When N2H4 on Ru(10-15) with 0.6 p-cymene nm⁻² preadsorbed (1.69 nm² cell, cymene: p-cymene) is calculated with r2SCAN+rVV10//rev-vdW-DF2 (remark: the same calculation in rev-vdW-DF2 missed its lab check on clean surfaces; the search may have missed a lower arrangement of the layer), the adsorption energy ΔE_ads (exothermic negative) is -2.05 eV. When cyclo[C(CH2)CHCHCHCH] adsorbed on Al-terminated D0₂₃-ZrAl3(110) is calculated with rev-vdW-DF2 (remark: this method missed its lab check), the adsorption energy ΔE_ads (exothermic negative) is -1.98 eV and the formation energy relative to CH4(g) and H2(g) is 5.86 eV. We ran RPBE//rev-vdW-DF2 on a HI adsorbate on Al-terminated Al3Ti(110) bearing 6.4 I atoms nm⁻² (1.4 nm² cell) (remark: the same calculation in rev-vdW-DF2 missed its lab check on clean surfaces; the layer has a lower arrangement that the search missed) and found that its adsorption energy ΔE_ads (exothermic negative) is 0.06 eV. When SiH2Br2 on the Si-terminated ZrSi2(021) surface (axes c < a < b) is calculated with optB88-vdW//rev-vdW-DF2 (remark: the same calculation in rev-vdW-DF2 missed its lab check), the adsorption energy ΔE_ads (exothermic negative) is -0.58 eV and the ΔE_f (vs. HBr(g), SiH4(g), H2(g)) is -2.15 eV. When ZnEt2 adsorbed on AlN(0001), with OH on three in four of the top Al atoms and H2O on the rest (coverage 1.00 per nm², intact) is calculated with rev-vdW-DF2//r2SCAN+rVV10 (remark: not checked against measurements; the slab has an unscreened polarization field; the surface is metastable, as it has a lower form), the adsorbate binding energy E_b (more negative = stronger binding) is -0.45 eV. We ran RPBE-D3//r2SCAN+rVV10 on W(NtBu)2(NMe2)2 adsorbed on chlorinated rutile TiO2(110), with 2.6 terminal Cl and 2.6 bridging Cl per nm² (coverage 0.44 per nm², intact) (remark: not checked against measurements; the gap nearly closes, so it's sensitive to the cell and method; depends on the slab's thickness) and found that its adsorbate binding energy E_b (more negative = stronger binding) is -1.32 eV. We ran RPBE-D3//r2SCAN+rVV10 on O2 on C(111):H (diamond, one H per topmost C) (coverage 1.14 per nm², intact) (remark: not checked against measurements; the gap nearly closes, so it's sensitive to the cell and method) and found that its adsorbate binding energy E_b (more negative = stronger binding) is -0.11 eV. We ran RPBE//rev-vdW-DF2 on Rh(acac)(cod) adsorbed on Rh(211) precovered with 11.2 H per nm² (1.78 nm² cell, acac: acetylacetonate, cod: 1,5-cyclooctadiene) (remark: the same calculation in rev-vdW-DF2 missed its lab check on clean surfaces) and found that its adsorption energy ΔE_ads (exothermic negative) is 1.37 eV and its coverage-induced change in adsorption energy from the clean surface (positive if weaker) is 1.53 eV. We ran rev-vdW-DF2//r2SCAN+rVV10 on PH3 adsorbed on bare amorphous Al2O3 (coverage 0.90 per nm², intact) (remark: not checked against measurements; one small patch, and a learned potential made the glass) and found that its adsorbate binding energy E_b (more negative = stronger binding) is -0.77 eV. We ran optB88-vdW//rev-vdW-DF2 on RuO4 adsorbed on Ru/Si-terminated CsCl-type RuSi(110) precovered with 6.2 Cl per nm² (0.97 nm² cell) (remark: the same calculation in rev-vdW-DF2 missed its lab check on clean surfaces; the surface itself rearranges; the layer rearranges into a higher form than its reference, and a lower one may exist; the search may have missed a lower arrangement of the layer) and found that its adsorption energy ΔE_ads (exothermic negative) is -4.42 eV and its coverage-induced change in adsorption energy from the clean surface (positive if weaker) is 0.84 eV. When SiHCl3 adsorbed on Ni/Si-terminated NiSi(111) precovered with 1.7 CH2CHCH2 per nm² (1.16 nm² cell) is calculated with rev-vdW-DF2 (remark: this method missed its lab check on clean surfaces), the adsorption energy ΔE_ads (exothermic negative) is -0.44 eV and the coverage-induced change in adsorption energy from the clean surface (positive if weaker) is -0.04 eV. When SiI4 adsorbed on Co/Si-terminated CoSi2(110) is calculated with r2SCAN+rVV10//rev-vdW-DF2 (remark: the same calculation in rev-vdW-DF2 missed its lab check), the adsorption energy ΔE_ads (exothermic negative) is -1.31 eV and the ΔE_f (vs. HI(g), SiH4(g), H2(g)) is -4.07 eV. When Mo(CO)6(ads) on bare monoclinic-phase HfO2(001) (coverage 0.95 per nm², intact) is calculated with RPBE-D3//r2SCAN+rVV10 (remark: not checked against measurements; the surface is metastable, as it has a lower form; a bond of the surface opens), the adsorbate binding energy E_b (more negative = stronger binding) is -1.28 eV. We ran RPBE-D3//r2SCAN+rVV10 on adsorbed NF3 on hydroxylated bixbyite-type In2O3(111), 3.4 bridging OH/nm² (coverage 0.56 per nm², intact) (remark: not checked against measurements; at best metastable, as a reacted form is lower in r2SCAN+rVV10) and found that its adsorbate binding energy E_b (more negative = stronger binding) is -0.15 eV. When N2H4 on the unhydroxylated, clean rutile SnO2(110) slab (coverage 0.78 per nm², intact) is calculated with RPBE-D3//r2SCAN+rVV10 (remark: depends on the slab's thickness), the adsorbate binding energy E_b (more negative = stronger binding) is -1.97 eV. When MoO2Cl2 adsorbed on GaN(10-10) with one OH on each top Ga and one H on each top N (coverage 1.01 per nm², intact) is calculated with RPBE-D3//r2SCAN+rVV10 (remark: not checked against measurements), the adsorbate binding energy E_b (more negative = stronger binding) is -1.33 eV.